Calculated properties

r2SCAN run on Ag1 Al3 Ni2 in P4/mmm finished: worst-axis ρ0λ = 10.2 ×10⁻¹⁶ Ω m²
r2SCAN run on Li1 N2 Pu1 in I41/amd finished: worst-axis ρ0λ = 82.1 ×10⁻¹⁶ Ω m², current spin polarization = 100 %